Calculated properties

At the r2SCAN meta-GGA level, Sr5Ba4 (space group P6_3/mcm) shows a mean Bader charge (Ba) of 0.36 e and a mean Bader charge (Sr) of -0.27 e. At the r2SCAN meta-GGA level, InNi6Te2 (space group I4mm) shows a mean Bader charge (Ni) of -0.07 e, a mean Bader charge (In) of 0.52 e and a mean Bader charge (Te) of -0.06 e. At the r2SCAN meta-GGA level, SnInPd4La2 (space group P-3m1) shows a mean Bader charge (La) of 1.56 e, a mean Bader charge (Pd) of -0.85 e, a mean Bader charge (In) of 0.27 e and a mean Bader charge (Sn) of 0.02 e. At the r2SCAN meta-GGA level, CuCoZr2 (space group Amm2) shows a mean Bader charge (Zr) of 1.38 e, a mean Bader charge (Co) of -1.43 e and a mean Bader charge (Cu) of -1.33 e. According to r2SCAN+U, V3TiO9 (space group Cc) has a mean Bader charge (Ti) of 2.46 e, a mean Bader charge (V) of 2.28 e and a mean Bader charge (O) of -1.03 e. At the r2SCAN meta-GGA level, Ru2Nb2La (space group I4/mmm) shows a mean Bader charge (La) of 1.42 e, a mean Bader charge (Nb) of 0.86 e and a mean Bader charge (Ru) of -1.57 e. At the r2SCAN meta-GGA level, Ir4LaSrGe4 (space group P4/mmm) shows a mean Bader charge (Sr) of 1.40 e, a mean Bader charge (La) of 1.61 e, a mean Bader charge (Ir) of -0.85 e and a mean Bader charge (Ge) of 0.10 e. According to r2SCAN+rVV10, C12H16Br2N4NiO4 (space group P2_1/c) has a mean Bader charge (N) of -1.33 e, a mean Bader charge (H) of 0.32 e, a mean Bader charge (Ni) of 1.33 e, a mean Bader charge (C) of 0.43 e, a mean Bader charge (O) of -1.22 e and a mean Bader charge (Br) of -0.73 e. At the r2SCAN meta-GGA level, Rb (space group Fddd) shows a mean Bader charge (Rb) of 0.00 e. According to r2SCAN+rVV10, GdCsS2 (space group R-3m) has a mean Bader charge (Cs) of 0.79 e, a mean Bader charge (Gd) of 1.94 e and a mean Bader charge (S) of -1.36 e. At the r2SCAN meta-GGA level, Zn4Pd2Hf3 (space group C2/m) shows a mean Bader charge (Hf) of 1.31 e, a mean Bader charge (Pd) of -1.23 e and a mean Bader charge (Zn) of -0.36 e. At the r2SCAN meta-GGA level, PaCaLi2F8 (space group I-4) shows a mean Bader charge (Li) of 0.92 e, a mean Bader charge (Ca) of 1.70 e, a mean Bader charge (Pa) of 2.96 e and a mean Bader charge (F) of -0.81 e. According to r2SCAN+rVV10, Y2Sb2O (space group C2/m) has a mean Bader charge (Y) of 1.88 e, a mean Bader charge (Sb) of -1.15 e and a mean Bader charge (O) of -1.45 e. At the r2SCAN meta-GGA level, Mg4CuGa (space group C2/c) shows a mean Bader charge (Mg) of 1.39 e, a mean Bader charge (Cu) of -2.61 e and a mean Bader charge (Ga) of -2.95 e. According to r2SCAN meta-GGA, ThCeBa2N4 (space group P2/m) has a mean Bader charge (Ba) of 1.34 e, a mean Bader charge (Ce) of 2.00 e, a mean Bader charge (Th) of 2.35 e and a mean Bader charge (N) of -1.76 e. According to r2SCAN meta-GGA, Ra3SiO5 (space group I4/mcm) has a mean Bader charge (Ra) of 1.60 e, a mean Bader charge (Si) of 3.27 e and a mean Bader charge (O) of -1.62 e. According to r2SCAN meta-GGA, Ni2IrZnB (space group P4/mmm) has a mean Bader charge (Ni) of 0.11 e, a mean Bader charge (Ir) of -0.62 e, a mean Bader charge (Zn) of 0.57 e and a mean Bader charge (B) of -0.16 e. According to r2SCAN+rVV10, La4GeBiTe2 (space group P2/m) has a mean Bader charge (La) of 1.56 e, a mean Bader charge (Ge) of -1.92 e, a mean Bader charge (Bi) of -1.59 e and a mean Bader charge (Te) of -1.36 e. According to r2SCAN meta-GGA, Ni2Ca3Si3 (space group Cmcm) has a mean Bader charge (Ca) of 1.34 e, a mean Bader charge (Ni) of -0.96 e and a mean Bader charge (Si) of -0.70 e. At the r2SCAN+rVV10 level, C14H10O4S2 (space group C2/c) shows a mean Bader charge (C) of 0.20 e, a mean Bader charge (H) of 0.20 e, a mean Bader charge (O) of -1.24 e and a mean Bader charge (S) of 0.08 e. According to r2SCAN meta-GGA, SrMg4Sn3 (space group P4/mmm) has a mean Bader charge (Sr) of 1.43 e, a mean Bader charge (Mg) of 1.49 e and a mean Bader charge (Sn) of -2.46 e. According to r2SCAN+rVV10, WMo2Te2Se4 (space group P3m1) has a mean Bader charge (W) of 0.68 e, a mean Bader charge (Mo) of 1.09 e, a mean Bader charge (Te) of -0.33 e and a mean Bader charge (Se) of -0.55 e. According to r2SCAN meta-GGA, BeEuSm2O5 (space group P2_1/c) has a mean Bader charge (Sm) of 2.14 e, a mean Bader charge (Eu) of 1.54 e, a mean Bader charge (Be) of 1.74 e and a mean Bader charge (O) of -1.51 e. At the r2SCAN meta-GGA level, InCo2Zr2 (space group Cmmm) shows a mean Bader charge (Zr) of 1.40 e, a mean Bader charge (Co) of -1.06 e and a mean Bader charge (In) of -0.69 e.